{"compound": "amorphous SiO2 with 4.1 OH per nm²", "system": "reaction O-H* + RuCp2 → O-Ru(C5H5)* + CpH (RuCp2 = bis(cyclopentadienyl)ruthenium) at a full inhibitor layer of (dimethylamino)trimethylsilane (bound by SiMe3(NMe2) + H* → SiC3H9* + C2H7N; 2.8 per nm²), 1.45 nm² cell", "method": "optB88-vdW//r²SCAN+rVV10", "remark": "not checked against measurements; one patch of a glass that a learned potential made; the slab has a lower form", "E_TS relative to the separated reactants [eV]": 3.07, "activation barrier from the adsorbed state [eV]": 3.79, "inhibitor-induced shift in transition-state energy (inhibited minus uninhibited surface, each at its best site) [eV]": 2.82, "reaction energy with the products still adsorbed, referenced to the separated reactants [eV]": 2.20, "reaction energy to the fully separated products, referenced to the separated reactants [eV]": 1.99}